Calculations on AlNaP2S6 (space group Fdd2) with HSE06 yield a computed band gap of 3.71 eV.